Computed values

With DFT (r2SCAN), we obtain for tetragonal Mg$_{2}$Pd$_{2}$Pt$_{4}$P (I4/mmm) a Pd 4d PDOS per atom integrated over occupied states of 9.4, a centre of gravity of the occupied Pd 4d states with respect to the Fermi energy of -3.47 eV, a Pt 5d PDOS per atom integrated over occupied states of 9.1, a centre of gravity of the occupied Pt 5d states with respect to the Fermi energy of -3.75 eV, a P 3p PDOS per atom integrated over occupied states of 3.4 and a centre of gravity of the occupied P 3p states with respect to the Fermi energy of -6.87 eV. With r2SCAN+rVV10, we obtain for monoclinic Ba$_{2}$Cu (C2/m) a Ba 5p PDOS per atom integrated over occupied states of 6.0, a mean energy of the filled barium 5p states measured from the valence band edge of -14.47 eV, a Cu 3d PDOS per atom integrated over occupied states of 9.9 and a mean energy of the filled copper 3d states measured from the valence band edge of -2.98 eV.